Calculations on a Cl atom (in Cl2Si; bonded to Si) of reacted SiH2Cl2 (split into Cl2Si (on Ru) and 2 × H (on Ru)) on bare Ru(0001) (coverage 0.99 per nm²) with r2SCAN ΔSCF on r2SCAN+rVV10 geometries (remark: its lab check passed, but had no case like this; other products may be lower) yield a core-level Cl 2p3/2 binding energy (from the Fermi level, calibrated to one measured line) of 198.90 eV.
Calculations on monoclinic (P21/c) ZrO2 with Zn on 3.12% of the cation sites and W on 3.12% of the cation sites (stress-free, one quasi-random Zr30ZnWO64 cell) with r2SCAN meta-GGA (remark: not checked against measurements) yield a calculated band gap (counting any defect levels) of 2.74 eV.
Calculations on fcc Ir(110) capped with a thin melt-quenched Al$_{2}$O$_{3}$ layer (52×10¹⁸ atoms/m² layer, arithmetic mean of 2 samples, lateral supercell area 125 Å²) with PBEsol + Boltzmann transport (remark: the same calculation in r2SCAN missed its lab check; a learned potential made the layer) yield a diffuseness 1 - p of electron scattering (share of drift momentum lost, 0 if specular) of 0.717, an added resistivity times thickness per surface of a thick film (averaged over current directions) of 4.98 μΩ cm nm, an added resistivity times thickness per surface of a thick film (current along [1-10]) of 3.85 μΩ cm nm and an added resistivity times thickness per surface of a thick film (current along [001]) of 6.11 μΩ cm nm.
Calculations on a Zn atom (bonded to 4 O; 3.02 Å from the defect) at an O vacancy holding one H (charge +1; as H on metal; the missing O was bonded to 2 Ga and 1 Zn; nearest metals Ga at 1.8 Å, Ga at 1.9 Å, Zn at 2.6 Å, Zn at 3.0 Å and Zn at 3.2 Å) in InGaZnO$_{4}$ in a low-density amorphous state at 5.24 g/cm³ with r2SCAN meta-GGA (remark: such values missed their lab check; a learned potential made the glass; the sign means little, as η is near 1) yield a quadrupole coupling C_Q of ⁶⁷Zn of -18.7 MHz and a field-gradient asymmetry η of 0.98.
With transition-state theory on r2SCAN+rVV10, we obtain for the reaction Si-O + HF → Si-F + H-O of one molecule with one Si-O bond in glassy Si$_{2}$N$_{2}$O (one site picked for a low-lying TS, d(Si–O) = 1.63 Å, ∠Si–O–Si = 122°, attacked Si bound to 3 O + 1 N, leaving O to 2 Si) (remark: not checked against measurements; a learned potential made the glass; may be several orders of magnitude too high; the attacked bond doesn't fully break; no tunnelling or back reaction) a log10 of the rate constant in s⁻¹ (once the molecule is beside the bond, 25 °C) of -1.5 and a log10 of the rate per bond in s⁻¹ (in equilibrium with the gas at 1 bar, 25 °C) of -1.5.
With HSE06 hybrid DFT, we obtain for B on Mg's site in MgO [Fm-3m] (remark: this method missed its lab check on levels) an emission width at 300 K (hole capture at charge 0) of 0.99 eV.
With HSE06 on r2SCAN geometries, we obtain for Fe on Ga's site at the threading screw (c-type) dislocation in GaN [P6$_{3}$mc] (b = [0001], line direction [0001], lowest-energy core found, one defect every 10.4 Å along the line) (remark: the same calculation in r2SCAN missed its lab check in Si) a binding energy to the dislocation (positive if they attract, Fermi level at mid-gap, charge +1 at the core and 0 in the bulk) of 1.06 eV, a binding energy to the dislocation (positive if they attract, charge +1) of 2.72 eV and a binding energy to the dislocation (positive if they attract, charge 0) of 0.73 eV.
With ωB97M-V//ωB97X-D3(BJ), we obtain for gaseous RuMe(CO)⁺ (triplet, cation of: carbonyl(methyl)ruthenium) (remark: the singlet is spin-contaminated, so the true gap is probably about twice this) an electronic energy of the singlet relative to the triplet of 0.34 eV.
With HSE06 hybrid DFT, we obtain for a carbon-on-aluminum substitution in corundum (Al$_{2}$O$_{3}$) (charge +3, spin 1, about C1 symmetry, nucleus: O with 4 Al at 1.88 to 2.05 Å, 2.41 Å from the atom with the most spin) an isotropic ¹⁷O hyperfine coupling a of -15.0 MHz, an axial ¹⁷O hyperfine coupling b (A∥ = a + 2b) of -17.1 MHz, a quadrupole coupling eQVzz/h of ¹⁷O of -1.67 MHz, a field-gradient asymmetry η of 0.67, a net spin on the atom (in its Voronoi cell) of 0.199 electrons and a net s spin on the atom (in its PAW sphere) of 0.005 electrons.
With HSE06 on r2SCAN+rVV10 geometries, we obtain for the InSe/Ga$_{2}$Te$_{3}$ heterobilayer with polar α-In$_{2}$Se$_{3}$-type Ga$_{2}$Te$_{3}$ (1×1/1×1 stack, matching strain applied to the polar layer, its polarization P switched away → toward InSe) (remark: not checked against measurements) a change in the mean electrostatic potential at InSe's atoms relative to the polar layer's of 0.908 V.
Calculations on an O atom (bonded to 2 In, 1 Ga and 1 Zn at 1.97 to 2.25 Å) in a-In–Ga–Zn–O with cation ratio In:Ga:Zn = 2:1:2 (quenched structure 2, no defects) with r2SCAN meta-GGA (remark: such values missed their lab check; a learned potential made the glass) yield a quadrupole coupling C_Q of ¹⁷O of 2.66 MHz and a field-gradient asymmetry η of 0.69.
Calculations on an O atom (bonded to 3 In and 1 Zn at 2.14 to 2.19 Å) (the lower in coupling of 2 such) in a-In–Ga–Zn–O with cation ratio In:Ga:Zn = 4:1:1 (quenched structure 2, no defects) with HSE06 on r2SCAN geometries (remark: such values missed their lab check; a learned potential made the glass) yield a quadrupole coupling C_Q of ¹⁷O of 3.62 MHz.
Calculations on the MoBr$_{3}$···HBr product complex formed by gas-phase abstraction from MoBr$_{4}$ by atomic hydrogen (quartet spin state) with ωB97M-V//ωB97X-D3(BJ) (remark: not checked against measurements) yield an enthalpy at 298 K relative to the separated reactants of -116.3 kJ/mol.
Calculations on the copper interstitial in HfO$_{2}$ [Pca2$_{1}$] with r2SCAN with HSE06 band edges (remark: a lower state may be missing; less sure for a partly filled d or f shell; the carriers may be the host's own; the host's gap may be too narrow) yield a transition level above valence band (+2/+1) of 1.99 eV, a transition level below conduction band (+2/+1) of 4.10 eV, a transition level above valence band (+1/-1) of 4.62 eV and a transition level below conduction band (+1/-1) of 1.47 eV.
With RPA+rSE@PBEsol//r2SCAN+rVV10, we obtain for HfCl$_{4}$ on H-terminated diamond(100)-(2×1), one H per dimer atom (undissociated, 0.99 molecules/nm²) (remark: not checked against measurements) an adsorption energy (negative if bound) of -0.39 eV.
With HSE06 on r2SCAN geometries, we obtain for an O atom (bonded to 3 In and 1 Zn at 1.99 to 2.28 Å) in a-In–Ga–Zn–O with cation ratio In:Ga:Zn = 2:1:1 (quenched structure 6, no defects) (remark: such values missed their lab check; a learned potential made the glass) a quadrupole coupling C_Q of ¹⁷O of -2.36 MHz.
Calculations on the •Si≡Si3 defect near the HfSiO$_{4}$/Si(001) interface (0.5 Å into the Si from interface 2, the lower (001) face of Si against HfSiO4, total charge +1, reaction: Si-H + H in a bond of the channel → bare Si + H2) with r2SCAN meta-GGA (remark: one path at one site in one model; the H2 is bound to the site; the same calculation in HSE06 missed its lab check) yield a forward barrier of 0.73 eV, a reverse barrier of 0.51 eV and a reaction energy (final less initial state) of 0.22 eV.
Calculations on the aqueous conversion of [Cu(C2H4N4)(OH)(H2O)3]⁺ (square pyramidal, doublet, ligand bound by 1 ring N, protonated at ring N) to [Cu(C2H3N4)(H2O)4]⁺ (square pyramidal, doublet, ligand bound by 1 ring N) (balanced by liquid water; ligand, in any protonation state: 3-amino-1,2,4-triazole) with ωB97M-V/SMD//B3LYP-D4 with 12 explicit outer waters and a learned potential's vibrations (remark: not checked against measurements; unsure by about 10 kJ/mol) yield a standard Gibbs energy change at 25 °C of 10.0 kJ/mol.
Calculations on the formation of [Au(C$_{2}$H$_{4}$O$_{2}$)(OH)(H$_{2}$O)$_{2}$]²⁺ from [Au(H$_{2}$O)$_{4}$]³⁺ and C$_{2}$H$_{3}$O$_{2}$⁻ in aqueous solution with release of H$_{2}$O (ligand, in any protonation state: acetate) with r2SCAN-D4/SMD//B3LYP-D4 with no outer waters (remark: the same calculation in ωB97M-V/SMD missed its lab check; the method's mean absolute error on like measurements is 8.8 log units) yield a log10 of the binding constant at 25 °C of 30.2.
Calculations on the wet-etch step in which HF in water breaks the Ge-Sn bond of the GeSn cluster model GeF$_{3}$-SnH$_{3}$ (3 additional explicit water molecules, 1 M etchant, associative mechanism) with ωB97M-V/C-PCM//B3LYP-D4 (remark: this method missed its lab check) yield a Gibbs energy of the fourth intermediate relative to the separated reactants (with the bond broken and a new group on the center, 25 °C) of 177.1 kJ/mol and a Gibbs energy of the product complex relative to the separated reactants (25 °C) of 17.9 kJ/mol.
Calculations on the GaH + NH$_{3}$ dissociation channel of the isolated GaH(NH$_{3}$) molecule with ωB97M-V//ωB97X-D3(BJ) (remark: not checked against measurements) yield a bond dissociation energy at 0 K of 0.37 eV.
With r2SCAN meta-GGA, we obtain for an O atom (neighbours Ga at 1.82 Å (which has 4 O), Ga at 1.91 Å (4 O), Ga at 2.05 Å (5 O); 1.87 Å from the defect) at an O vacancy (charge +1; the missing O was bonded to 3 Ga; nearest metals Ga at 1.7 Å, Ga at 2.0 Å, Ga at 2.3 Å, Ga at 3.3 Å and Ga at 3.3 Å) in non-crystalline Ga$_{2}$O$_{3}$ (remark: a learned potential made the glass; this form is never the stable one in HSE06) a net s spin on the atom (in its PAW sphere) of 0.007 electrons and a net p spin on the atom (in its PAW sphere) of 0.056 electrons.
Calculations on a vacant silicon site in W$_{5}$Si$_{3}$ [I4/mcm] (site symmetry 422, multiplicity 4) with r2SCAN meta-GGA yield a relaxation volume (128-site supercell) of -5.4 Å³.
Calculations on a titanium-on-zirconium substitution in polar orthorhombic ZrO$_{2}$ with r2SCAN meta-GGA yield a distance from the Ti atom to its nearest neighbour, O (charge -1) of 2.00 Å, a displacement of the Ti atom from the lattice site (charge -1) of 0.08 Å, a distance from the Ti atom to its nearest neighbour, O (charge -2) of 2.13 Å and a displacement of the Ti atom from the lattice site (charge -2) of 0.09 Å.
With r2SCAN+SOC, we obtain for Rb$_{2}$Zn$_{5}$Sb$_{4}$ [Cmcm] (r²SCAN geometry, b < a < c setting) (remark: without dispersion, so weakly bound layers or chains may lie too far apart; its Fermi surface is small, so slight doping could change this greatly; it has a gap, or nearly one, in some functional, so may be no metal) a ballistic conductance per area (across the (001) plane) of 0.0202 ×10¹⁵ S/m², a ballistic conductance per area (across the (100) plane) of 0.0234 ×10¹⁵ S/m², a ballistic conductance per area (across the (010) plane) of 0.0194 ×10¹⁵ S/m², a ballistic conductance per area (across the (110) plane) of 0.0200 ×10¹⁵ S/m², a ballistic conductance per area (across the (101) plane) of 0.0214 ×10¹⁵ S/m² and a ballistic conductance per area (across the (011) plane) of 0.0191 ×10¹⁵ S/m².
With optB88-vdW//r2SCAN+rVV10, we obtain for bis(cyclopentadienyl)ruthenium adsorbed on a full inhibitor layer of butanethiol (bound by BuSH → C4H9S* + ½ H2; 6.1 per nm²), less one molecule per cell, on clean Cu(111) surface (slab cell with a surface area of 1.48 nm²) (remark: not checked against measurements) a molecular adsorption energy (negative if bound) of -0.47 eV.
Calculations on a 5-layer stack of BN in Ab Bc Ab Ba Cb stacking (atomic planes listed from the bottom, A/B/C for anions and a/b/c for cations) with rev-vdW-DF2 (remark: not checked against measurements) yield a spacing between the facing atomic planes of layers 1 and 2 (from the bottom) of 3.272 Å, a spacing between the facing atomic planes of layers 2 and 3 (from the bottom) of 3.258 Å, a spacing between the facing atomic planes of layers 3 and 4 (from the bottom) of 3.275 Å and a spacing between the facing atomic planes of layers 4 and 5 (from the bottom) of 3.273 Å.
Calculations on the gas-phase reaction CH3C(CH2)CH3 → CH3C(CH2)CH2 + H with r2SCAN+rVV10//PBE0-D3(BJ) yield a reaction enthalpy at 298 K of 346.5 kJ/mol.
Calculations on polar orthorhombic (Pca21) Hf0.5Zr0.5O2 with uncompensated vacancies on 6.25% of the O sites (stress-free, one quasi-random Hf16Zr16O60 cell, single domain, axis 1 the long one and 3 along the polarization as counted from fluorite) with r2SCAN+rVV10 (remark: not checked against measurements) yield a piezoelectric constant e33 of -2.21 C/m², a piezoelectric constant e31 of -1.30 C/m², a piezoelectric constant e32 of -1.55 C/m², a piezoelectric constant e15 of -0.19 C/m² and a piezoelectric constant e24 of 0.66 C/m².
With optB88-vdW//rev-vdW-DF2, we obtain for CN adsorbed on Ni(111) (remark: the same calculation in rev-vdW-DF2 missed its lab check) a formation energy (against CH4(g), NH3(g) and H2(g)) of 2.10 eV.
Calculations on the reaction SiCl2(g) + Cl* → SiCl3* (insertion in a surface bond) at a surface Si atom on Cl-terminated Si(110) (lateral cell area of 1.25 nm²) with ωB97M-V//r2SCAN+rVV10 with a CCSD(T) cluster correction (remark: not checked against measurements; includes the strain of a crowded layer) yield an adsorption energy before reaction (negative if bound) of -0.36 eV and a reaction energy (from the separated reactants to the product) of -0.92 eV.
Calculations on an iridium-on-silicon substitution in α-quartz SiO$_{2}$ (charge 0, spin 3/2, about C1 symmetry, nucleus: O with 1 Si at 1.61 Å and 1 Ir at 1.84 Å, part of the defect, 1.84 Å from the atom with the most spin) with r2SCAN on HSE06 geometries (remark: in a test radical the isotropic part was over 25% off the all-electron value) yield an isotropic ¹⁷O hyperfine coupling a of -12.1 MHz and an axial ¹⁷O hyperfine coupling b (A∥ = a + 2b) of 7.27 MHz.